Calculated properties

According to r2SCAN ΔSCF, an In atom (neighbours O at 2.14, 2.17, 2.24, 2.25 and 2.40 Å; H at 1.72 Å; nearest metal Ga at 3.11 Å; 1.72 Å from the defect) at interstitial H (charge -1; as H on metal; nearest metals In at 1.7 Å, Ga at 2.3 Å, Ga at 2.7 Å, Ga at 2.9 Å and Ga at 3.0 Å) in non-crystalline In-Ga oxide of metal composition In:Ga = 1:5 (remark: not checked against measurements; a learned potential made the glass; usually not the lowest form at this charge; includes a lasting rearrangement of the glass; without the cell's charged background, about 0.2 eV higher per unit of positive charge) has a XPS chemical shift ΔE_b of the In 3d level relative to its mean in the defect-free film of -0.58 eV.
According to r2SCAN meta-GGA, an In atom (bonded to 5 O at 2.04 to 2.19 Å) in amorphous In-Ga-Zn oxide (In:Ga:Zn = 4:1:1) (defect-free, quenched sample 7) (remark: such values missed their lab check, which had only other elements; a learned potential made the glass) has a C_Q(¹¹⁵In) of 166 MHz and an EFG asymmetry parameter η of 0.70.
According to r2SCAN meta-GGA, an O atom (bonded to 2 In and 2 Ga; 3.76 Å from the defect) at interstitial H (charge +1; as a hydroxyl; nearest metals Ga at 2.3 Å, Ga at 2.4 Å, In at 2.8 Å, Ga at 3.0 Å and Ga at 3.0 Å) in non-crystalline In-Ga oxide of metal composition In:Ga = 1:2 (remark: such values missed their lab check; a learned potential made the glass) has a ¹⁷O quadrupole coupling constant (C_Q) of 3.09 MHz and an EFG asymmetry parameter η of 0.23.
At the transition-state theory on r2SCAN+rVV10 level, the reaction Si-O + HF → Si-F + H-O of one molecule with one Si-O bond in glassy La₂Si₂O₇ (at one 1.64 Å bond selected for low product energy, attacked Si coordinated by 4 O, leaving O by 1 Si and 2 La, its other bonds at 96° and 108° to the breaking bond) (remark: not checked against measurements; a learned potential made the glass; other bonds change too; may be several orders of magnitude too high; the search is unsure in glasses with a metal; the highest of 2 saddles; includes the molecule's move from another atom, where it may react more easily; rough, as the saddle's unstable mode wasn't resolved; a higher saddle may lie on the way; no tunnelling or back reaction) shows a log10(k/s⁻¹) at 25 °C, with the molecule already next to the bond of -7.0.
At the HISS level, interstitial Ti in zinc-blende GaAs [F-43m] (net spin 2 μB at charge +2 and 3 μB at charge +1) (remark: from an extrapolated curve; such barriers missed their lab check, and real ones can be far lower) shows a classical barrier for hole capture at charge state +1 (configuration-coordinate diagram) of 0.98 eV.
According to HISS, W replacing Ga near the interface of an amorphous HfO₂ layer on amorphous InGa₃Zn₂O₈ (distance to interface 2 = 0.9 Å, in a-InGa₃Zn₂O₈, O coordination number 4) (remark: one site in one model; a metastable level in HSE06; the glass itself may hold the carrier) has a Fermi level above the amorphous InGa₃Zn₂O₈ VBM at which charge states +1 and 0 have equal formation energy of 3.78 eV.
At the LAK on r2SCAN geometries level, an O atom (bonded to 1 In, 1 Ga and 2 Zn; 3.60 Å from the defect) at two interstitial H from a split H2 (charge 0; as one H on metal and a hydroxyl; the metals nearest to either H are Zn at 1.6 Å, Ga at 2.4 Å, Zn at 2.5 Å, Ga at 2.6 Å and Zn at 2.7 Å) in low-density amorphous InGaZnO₄ (5.53 g/cm³) (remark: such values missed their lab check; a learned potential made the glass) shows a ¹⁷O quadrupole coupling constant (C_Q) of 3.46 MHz.
At the RPBE on rescaled r2SCAN geometries level, vacancy-trapped bromine in Pt [Fm3̄m] (remark: not checked against measurements; run without spin, though r2SCAN would give the crystal moments; the small cell strains the interstitial, raising its energy) shows a base-10 logarithm of the number of vacancies per host atom needed to bind half of the bromine atoms at 100 °C of -58.2, a base-10 logarithm of the number of vacancies per host atom needed to bind half of the bromine atoms at 400 °C of -33.0 and a base-10 logarithm of the number of vacancies per host atom needed to bind half of the bromine atoms at 800 °C of -21.4.
At the HSE06 on r2SCAN geometries level, a Ga atom (bonded to 4 O at 1.82 to 1.89 Å) (the higher in coupling of 2 such) in non-crystalline Ga-Zn oxide of metal composition Ga:Zn = 1:5 (defect-free quenched configuration #7) (remark: such values missed their lab check; a learned potential made the glass) shows a nuclear quadrupole coupling constant C_Q of ⁷¹Ga of 13.5 MHz.
According to HSE06 ΔSCF on r2SCAN+rVV10 geometries, a surface O atom (bonded to H and Zr, and to Zn of the adsorbate; 0.3 Å below the adsorbate-free surface's top heavy atom) beside the adsorbed product of the step O-H* + ZnEt2 → O-ZnEt* + C2H6 on hydroxylated m-ZrO₂(1̄11) with 2.3 terminal OH, 2.3 bridging OH and 2.3 H₂O per nm² (θ = 0.75 nm⁻²) (remark: its lab check passed, but had no case like this; the product may have lower forms) has a binding energy E_b of the oxygen 1s level with respect to the vacuum level of the surface without adsorbates (calibrated to one measured line) of 536.21 eV and an O 1s binding energy shift relative to the substrate peak of 1.71 eV.
According to r2SCAN+rVV10, the reaction O-H* + MgCp2 → O-Mg(C5H5)* + CpH (first ligand exchange) on hydroxylated anatase TiO₂(001) with 4.7×10¹⁴ cm⁻² terminal OH groups (1.28 nm² surface cell) has a zero-point energy correction to the reaction energy from the separated reactants to the separated products of -0.04 eV.
At the HISS level, interstitial O near the interface of HfO₂/SiO₂ on Si(110) (0.4 Å into the Si from interface 1, the upper (110) face of Si against SiO2, bonded to 2 Si at charge 0, Fermi level at the VBM of Si, against O2 molecules) (remark: one site in one model; not checked against measurements) shows a defect formation energy in charge state 0 of -4.00 eV.